Simulation summary

Within PBEsol ΔSCF on r²SCAN+rVV10 geometries, a C atom (in C10H24N3W; bonded to 3 H and C; 2.3 Å above the adsorbate-free surface's top heavy atom; one of 3 alike) of the adsorbed product of the step O-H* + W(NtBu)2(NMe2)2 → O-W(NtBu)2(NMe2)* + HNMe2 on hydroxylated monoclinic HfO2(-111), with 2.3 terminal OH and 2.3 bridging OH per nm² (coverage 0.76 per nm²) (remark: not checked against measurements; the product may have lower forms) is found to have a core-level C 1s binding-energy shift (relative to C bonded to 3 H and C in gaseous W(NtBu)2(NMe2)2) of -0.58 eV.

Ir on Si's site in TaSi2 (P6222) was studied in r2SCAN (remark: not checked against measurements), where its defect formation energy of dissolved Ir, chemical potentials fixed by bulk Ir and bulk Si equals 0.93 eV.